Simulation summary

Crystal; Symmetry; Case; Method; Remark; Result
Lu(OH)2Cl; P2_1/m; -; r²SCAN+rVV10; -; "rms vibrational amplitude of H in the a direction at 298 K 0.163 Å; √⟨u_b²⟩ of H at 298 K 0.181 Å; 298 K rms displacement ⟨u_c²⟩^(1/2) of hydrogen atoms 0.123 Å; rms vibrational amplitude of Cl in the a direction at 298 K 0.111 Å; √⟨u_b²⟩ of Cl at 298 K 0.097 Å; 298 K rms displacement ⟨u_c²⟩^(1/2) of chlorine atoms 0.094 Å"
In2Se2S; C2/m; electrons; HSE06+SOC; -; "(PF/τ)_max (300 K, abs(S) ≥ 100 μV/K) 1.7 ×10¹⁰ W/(m K² s); (PF/τ)_max (600 K, abs(S) ≥ 100 μV/K) 16 ×10¹⁰ W/(m K² s)"
KCdSb; P4/nmm; -; r²SCAN+SOC; The undoped crystal's own electrons and holes change the coefficient by 10 μV/K or more up to 10²⁰ per cm³ at 300 K, up to 10²⁰ at 600 K and up to 10²⁰ at 900 K, and the second set's often at heavier doping and lower temperature too. Those values, of which some even have their sign reversed, hang on the gap, and on giving electrons and holes the same relaxation time. r2SCAN usually makes a gap too narrow. HSE06 gives these bands a gap of 0.14 eV; "undoped Seebeck coefficient at 300 K in the density-of-states scattering model -120 uV/K; undoped Seebeck coefficient at 600 K in the density-of-states scattering model -111 uV/K; undoped Seebeck coefficient at 900 K in the density-of-states scattering model -103 uV/K"
alpha-PbO2-type GeO2; -; at T = 600 K; r²SCAN; -; "κ_L ∥ a (within one 100 nm grain) 9.0 W/(m K); κ_L along b in a single 100 nm grain 7.8 W/(m K); grain-interior phonon thermal conductivity parallel to c at 100 nm grain size 10 W/(m K)"
spinel Tm2CdS4; -; -; r²SCAN; -; "optical dielectric constant 5.54; ionic contribution to the dielectric constant 7.31; index of refraction 2.35; Δn 0.000; normal-incidence reflectance below the band gap 0.163; electronic part of the polarisability (α_el) 24.7 Å³ per formula unit"
Ba2SrSeO6; Fm-3m; electrons as charge carriers; HSE06+SOC; -; "(PF/τ)_max (300 K, abs(S) ≥ 100 μV/K) 2.8 ×10¹⁰ W/(m K² s); (PF/τ)_max (600 K, abs(S) ≥ 100 μV/K) 20 ×10¹⁰ W/(m K² s)"
phi-AgIn2; I4/mcm; -; r²SCAN; without LO-TO splitting; highest-frequency Γ mode without LO–TO splitting 170 cm⁻¹
SrZnOSe; Cmc2_1; -; r²SCAN; signs depend on the cell's orientation; "lattice contribution to the linear electro-optic coefficient r33 -0.85 pm/V; lattice contribution to the linear electro-optic coefficient r23 -0.95 pm/V; lattice contribution to the linear electro-optic coefficient r51 0.33 pm/V; lattice contribution to the linear electro-optic coefficient r13 0.33 pm/V; lattice contribution to the linear electro-optic coefficient r42 -0.64 pm/V"
ordered Mg0.25Zn0.75Te; I-42m; -; r²SCAN+SOC; -; intrinsic Seebeck coefficient at 900 K -557 uV/K
Ba3Ge6O12N2; P-3; -; r²SCAN; -; "electron polaron coupling constant α 2.72; conduction-band polaron binding energy 117 meV; electron polaron effective mass 0.72 m_0; Fröhlich coupling constant α for holes 6.70; average longitudinal optical (LO) phonon energy 41 meV"
double perovskite Ca3TeO6; -; -; r²SCAN; -; "root-mean-square displacement of Ca along one axis at 0 K 0.047 Å; root-mean-square displacement of Te along one axis at 0 K 0.028 Å; root-mean-square displacement of O along one axis at 0 K 0.058 Å"
Zn2Ni3O8; C2/m; -; r²SCAN+U; -; "rms vibrational amplitude of Zn in the a direction at 298 K 0.075 Å; √⟨u_b²⟩ of Zn at 298 K 0.073 Å; 298 K rms displacement ⟨u_c²⟩^(1/2) of zinc atoms 0.079 Å; rms vibrational amplitude of Ni in the a direction at 298 K 0.061 Å; √⟨u_b²⟩ of Ni at 298 K 0.056 Å; 298 K rms displacement ⟨u_c²⟩^(1/2) of nickel atoms 0.053 Å"
Y2ScIn3Se6; C2/m; holes; HSE06+SOC; -; "thermopower S with 1e+18 carriers/cm³ at 900 K 436 uV/K; thermopower S with 1e+19 carriers/cm³ at 900 K 266 uV/K; thermopower S with 1e+20 carriers/cm³ at 900 K 106 uV/K"
Sc2Te3; P-31c; at T = 300 K; r²SCAN+rVV10; -; "κ_L ∥ a (within one 100 nm grain) 2.3 W/(m K); κ_L along b in a single 100 nm grain 2.3 W/(m K); grain-interior phonon thermal conductivity parallel to c at 100 nm grain size 1.7 W/(m K)"
SbSiTe3; R-3; -; r²SCAN+rVV10; -; "formation energy relative to the convex hull 0.0 meV atom⁻¹; cohesive energy E_c 3.16 eV atom⁻¹; D_calc 5.46 g/cm3; DFT+SOC formation energy -0.129 eV atom⁻¹"
KSb2(PO4)(SO4)2; P-1; holes; r²SCAN+SOC; The holes are so heavy that they may hop rather than move in bands, which the calculation assumes; "thermopower S with 1e+18 carriers/cm³ at 300 K 716 uV/K; thermopower S with 1e+19 carriers/cm³ at 300 K 518 uV/K; thermopower S with 1e+20 carriers/cm³ at 300 K 319 uV/K; thermopower S with 1e+21 carriers/cm³ at 300 K 118 uV/K"